Simulation summary

Formula & System & Functional & Remark & Result \\
\hline
AlI* + * → Al* + I* on Mo(111), with * a surface site & - & optB88-vdW//rev-vdW-DF2 & the same calculation in rev-vdW-DF2 missed its lab check; the saddle is mainly another motion than the bond's breaking & forward barrier Ea,fwd, referenced to the adsorbed reactant 0.05 eV; transition-state energy relative to the gas-phase reactant -3.66 eV \\
CH3C(C)CCH* → CH3CC* + CHC* on Ru(0001) & - & rev-vdW-DF2 & this method missed its lab check & forward barrier Ea,fwd, referenced to the adsorbed reactant 1.25 eV \\
reaction Rh(acac)(cod)* → Rh(cod)* + acac* on Rh(111) precovered with 10.2 H per nm² & 1.57 nm² cell, acac: acetylacetonate, cod: 1,5-cyclooctadiene & r2SCAN+rVV10//rev-vdW-DF2 & the same calculation in rev-vdW-DF2 missed its lab check on clean surfaces' barriers; DFT didn't follow the whole path; the slab's lower magnetic state isn't used & forward barrier Ea,fwd, referenced to the adsorbed reactant 0.43 eV \\
CCHCHCCHO* → CCHCHC* + HCO* on Ir(111) & - & r2SCAN+rVV10//rev-vdW-DF2 & the same calculation in rev-vdW-DF2 missed its lab check & forward barrier Ea,fwd, referenced to the adsorbed reactant 0.61 eV \\